Calculated properties

formula & symmetry & observed & theory & result \\
\hline
LiMnTiI6 & R3 & - & r²SCAN+U+rVV10 & volume 33.4 Å³ per atom \\
RbH2AsO4 & I-42d & density 3.28 g/cm³ (single crystal) & r²SCAN & density 3.35 g/cm³; formation energy ΔE$_{cp}$ relative to the most competing phases 12 meV per atom; cohesive energy per atom 3.91 eV per atom \\
AlCr$_2$SeCl$_7$ & Cm, monoclinic & - & r²SCAN+rVV10 & formation enthalpy -1.54 eV per atom \\
Li$_6$Ti$_2$B$_6$F$_5$ & R$\bar{3}$m, rhombohedral & - & GGA-PBE & volume 8.9 Å³ per atom \\
CsCN & R3m & - & r²SCAN & net magnetic moment μ 0.00 Bohr magnetons per atom \\
NaVWSbO$_8$ & P2, monoclinic & - & r²SCAN+U & volume 11.3 Å³ per atom \\
AlTiTaO6 & P42nm & - & r²SCAN+U & theoretical energy band gap 2.62 eV \\
ullmannite-type IrSbSe & P2$_1$3, cubic & - & GGA-PBE & formation enthalpy -0.44 eV per atom \\
FeO2 & Pbca & - & r²SCAN+U & density 5.28 g/cm³; formation energy ΔE$_{cp}$ relative to the most competing phases 331 meV per atom; D(E$_F$) 0.13 per eV per atom \\
CaEuTe2 & Pnma & - & GGA-PBE & formation enthalpy -1.65 eV per atom \\
cubic perovskite KMnF$_3$ & - & - & r²SCAN+U, by a search for non-collinear orders & net magnetic moment (non-collinear calculation) 0.00 μB per formula unit \\
Li$_2$BeF$_4$ & P6$_3$, hexagonal & - & r²SCAN & theoretical min. direct gap 7.66 eV \\
CsRbAu$_2$I$_6$ & Cm, monoclinic & - & HSEsol & net magnetic moment μ 0.00 Bohr magnetons per atom \\
AgHg(SeO$_4$)$_2$ & P$\bar{1}$, triclinic & - & r²SCAN & energy gain of the FM state over the most stable alternative spin configuration -55 meV per magnetic atom \\
Rb2Pt & Fm-3m & - & HSE & volume 42.1 Å³ per atom \\
NaCaBi & Pnma, orthorhombic & - & r²SCAN with spin-orbit coupling & band gap calculated with r2SCAN including spin-orbit coupling 0.67 eV \\